DFT results

1. AlPd6Mg (space group P4/mmm, no. 123): r²SCAN imaginary part of the interband dielectric function at 3 eV 10, imaginary part of the interband dielectric function at 5 eV 5.0
2. CrAsSe (space group Pca21, no. 29): r²SCAN bulk modulus 90 GPa
3. GaMnBrCl4 (space group C2/m, no. 12): r2SCAN+U+rVV10 shifted to the HSE06 gap RI at 589 nm (along b) 1.73, index of refraction at 589 nm along a principal axis tilted 16° from a 1.79, principal refractive index at 589 nm (axis inclined 11° to c) 1.83
4. rock-salt LaO (space group Fm-3m): r²SCAN visible transmittance T_vis at a film thickness of 10 nm 73 %, mean imaginary part of the interband dielectric function from 800 to 2500 nm 0.79
5. PtSr2LiO6 (space group P21/c, no. 14): r²SCAN total magnetic moment per atom 0.00 μB/atom
6. Ni20Y6P13 (space group P-6, no. 174): r²SCAN Bader partial charge averaged over Y sites 1.73 e, Bader partial charge averaged over Ni sites 0.00 e, Bader partial charge averaged over P sites -0.79 e
7. Sc2Fe3Ga4 (space group Fmmm): r²SCAN total magnetic moment per atom 0.57 μB/atom
8. YLaS3 (space group P21/m, no. 11): r2SCAN+rVV10 hydrostatic pressure coefficient of the energy gap -47.1 meV/GPa, calculated volume deformation potential of the band gap a_V 3.48 eV, calculated derivative of the smallest direct gap with respect to ln V 3.48 eV, bulk modulus of elasticity 73.9 GPa
9. Ga3ZrY (space group Cmcm, no. 63): r²SCAN ε′(633 nm) 2.4, imaginary permittivity ε″ at 633 nm 16
10. FeGeOTe (space group P4/nmm, no. 129): r²SCAN Fe 3d partial density of states at the Fermi level per eV per Fe atom 0.52, Ge 4s partial density of states at the Fermi level per eV per Ge atom 0.065, Ge 4p partial density of states at the Fermi level per eV per Ge atom 0.12, O 2p partial density of states at the Fermi level per eV per O atom 0.043, Te 5s partial density of states at the Fermi level per eV per Te atom 0.009, Te 5p partial density of states at the Fermi level per eV per Te atom 0.20
11. RuMg4 (space group I4/m, no. 87): r²SCAN formation energy per atom -0.02 eV atom⁻¹
12. Fe5Ir (space group P4/mmm): r²SCAN shear modulus 89.2 GPa, E-modulus 233 GPa, Poisson ratio (ν) 0.31, crystallographic density D_x 10.6 g cm⁻³, bulk modulus of elasticity 202 GPa, elastic anisotropy index Aᵁ 0.62